Simulation summary

compound; symmetry; functional; remark; SHC for spin along the spin-current direction (r2SCAN) [ħ/e S/cm]; spin Hall conductivity σSH from the r2SCAN meta-GGA [ħ/e S/cm]
C5 Hf6; C2/m, #12; r²SCAN, intrinsic part, bands filled at 300 K; -; 49; -281
Bi1 In2 Te1; R-3m, #166; r²SCAN, intrinsic part, bands filled at 300 K; -; 70; 314
Ba2 Bi2 Ca1; Cmc21, #36; r²SCAN, intrinsic part, bands filled at 300 K; -; 1; -2
C2 Hf3 Si1; P63/mmc, #194; r²SCAN, intrinsic part, bands filled at 300 K; -; 85; -338
Ge1 Pd1 Te4; P2/m, #10; r²SCAN, intrinsic part, bands filled at 300 K; -; 136; 55
Al1 Nb1 Pd2; P4/mmm, #123; r²SCAN, intrinsic part, bands filled at 300 K; -; 206; 194
Se1 Ti4; P2/c, #13; r²SCAN, intrinsic part, bands filled at 300 K; -; 33; -38
La3 Sn4; Cmcm, #63; r²SCAN, intrinsic part, bands filled at 300 K; -; 36; -65
Ge5 Te6; R-3m, #166; r²SCAN, intrinsic part, bands filled at 300 K; -; 195; 273
MgZr4N5; I4/m; r²SCAN, intrinsic part, bands filled at 300 K; -; 10; -9
Mo1 N1 Ta1; P4/nmm, #129; r²SCAN, intrinsic part, bands filled at 300 K; -; 198; -72
As1 Hf1 Si1; P4/nmm, #129; r²SCAN, intrinsic part, bands filled at 300 K; -; 28; -240
Ge1 Th2; I4/mcm, #140; r²SCAN, intrinsic part, bands filled at 300 K; -; 230; -327
NaCl-type SnAs; -; r²SCAN, intrinsic part, bands filled at 300 K; -; 0; 107
C6 Ta5 Ti1; C2/m, #12; r²SCAN, intrinsic part, bands filled at 300 K; -; 87; -253
Co1 Hf9 Mo4; P63/mmc, #194; r²SCAN, intrinsic part, bands filled at 300 K; -; 333; -182
P1 Zr2; P-62m, #189; r²SCAN, intrinsic part, bands filled at 300 K; -; 66; -333
ordered Hf0.8Ti0.2C; I4/m, #87; r²SCAN, intrinsic part, bands filled at 300 K; -; 15; -427
MgPdTe; F-43m; r²SCAN, intrinsic part, bands filled at 300 K; -; 0; 90
La5Pb3Se; P63/mcm; r²SCAN, intrinsic part, bands filled at 300 K; without its moments; 80; -79
Os3 W1; P63/mmc, #194; r²SCAN, intrinsic part, bands filled at 300 K; -; 254; -168
C1 Sc3 Zn1; Imma, #74; r²SCAN, intrinsic part, bands filled at 300 K; -; 26; 49
Pd1 Tl1 Y1; P-62m, #189; r²SCAN, intrinsic part, bands filled at 300 K; -; 209; 431